{"compound": "ordered GaSe0.5S0.5", "system": "neutral S_Se defect in a sheet, 48 atoms per supercell", "method": "LDA", "ionization potential [eV]": 5.71}
{"compound": "fluorite-type LaH2", "space_group": "Fm-3m", "system": "(110) surface, 7.9 Å film", "method": "LDA", "WF [eV]": 2.13}